{"compound": "Na on Ni's site in amorphous Ni50Zr50", "system": "mean over sites", "method": "PBEsol on r²SCAN geometries", "remark": "not checked against measurements; a learned potential made the glass; only 1 site gave a value; sites were chosen for an easy hop of the host's atom", "defect-pair binding energy with a neighbouring V_Ni (positive: attractive, negative: repulsive) [eV]": 0.16, "energy barrier for hopping into an adjacent Ni vacancy [eV]": 0.13}
{"compound": "lithium in place of an nickel atom in amorphous Ni₅₀Zr₅₀", "system": "mean over sites", "method": "PBEsol on r²SCAN geometries", "remark": "not checked against measurements; a learned potential made the glass; only 1 site gave a value; sites were chosen for an easy hop of the host's atom", "defect-pair binding energy with a neighbouring V_Ni (positive: attractive, negative: repulsive) [eV]": -0.10, "energy barrier for hopping into an adjacent Ni vacancy [eV]": 0.18}
{"compound": "zirconium in place of an nickel atom in amorphous Ni₅₅W₄₅", "system": "mean over sites", "method": "RPBE on r²SCAN geometries", "remark": "not checked against measurements; a learned potential made the glass; only 1 site gave a value; sites were chosen for an easy hop of the host's atom", "defect-pair binding energy with a neighbouring V_Ni (positive: attractive, negative: repulsive) [eV]": -0.60}
{"compound": "platinum in place of an nickel atom in amorphous Ni₅₅W₄₅", "system": "mean over sites", "method": "RPBE on r²SCAN geometries", "remark": "not checked against measurements; a learned potential made the glass; only 1 site gave a value; sites were chosen for an easy hop of the host's atom", "defect-pair binding energy with a neighbouring V_Ni (positive: attractive, negative: repulsive) [eV]": -0.03, "energy barrier for hopping into an adjacent Ni vacancy [eV]": 1.90}